DFT results

PBEsol gives substitutional Fe on the Al site (FeAl) in zinc-blende AlSb (charge-neutral, N↑ − N↓ = 5) (remark: its small supercell probably lowers the symmetry) a distance from Fe to Sb (the 4 nearest Sb) of 2.58 Å and a stretching force constant between Fe and Sb (the 4 nearest Sb) of 4.8 eV/Å².